DFT results

Crystal; Case; Functional; Remark; Result
interstitial oxygen near the interface between amorphous HfO2 and the underlying amorphous SiO2; 3.4 Å into the amorphous HfO2 from interface 2, bonded to 2 O at charge +2, bonded to 4 Hf at charge -2; HISS; "one site in one model; includes a wider rearrangement of the stack; the defect moves or rebonds away from this site; the same calculation in HSE06 missed its lab check"; transition level above valence band of amorphous HfO2 (0/-2) 2.69 eV
interstitial oxygen near the interface between amorphous HfO2 and the underlying amorphous Al2O3; 1.5 Å into the amorphous Al2O3 from interface 1, bonded to 2 O at charge +2, bonded to 2 Al + 1 Hf at charge -2; HSE; "one site in one model; not converged with the cell's size; this method missed its lab check"; "transition level above valence band of amorphous HfO2 (0/-2) 2.01 eV; transition level below conduction band of amorphous HfO2 (0/-2) 3.55 eV; transition level above valence band of amorphous Al2O3 (0/-2) 2.10 eV; transition level below conduction band of amorphous Al2O3 (0/-2) 3.34 eV"